Calculated properties

Within PBEsol ΔSCF on r2SCAN+rVV10 geometries, an O atom (in C2F3O2; bonded to C, and to Y of the surface) of the adsorbed product of the step OH* + CF3COOH → O2CCF3* + H2O on bixbyite-phase Y$_{2}$O$_{3}$(111) after hydroxylation, with 3.1 OH/nm² in bridging positions (θ = 0.52 nm⁻²) (remark: its lab check passed, but had no case like this; the product may have lower forms; less sure, as electrons probably drifted into a level that the hole pulls down) is found to have an O 1s core-level binding energy (CLBE, from the surface's pre-adsorption vacuum level, aligned to one measured peak) of 536.44 eV and an O 1s BE shift from the substrate signal of 3.29 eV.

Within HSE06+D3(BJ)//r2SCAN+rVV10, an isolated Ta atom on a single WSe$_{2}$ layer (remark: the same calculation in r2SCAN+rVV10 missed its lab check on metal adatoms; the adatom is metastable, as it's lower once it enters or rearranges the surface) is found to have an energy change on adsorbing an isolated atom on the surface (negative if bound) of -1.980 eV.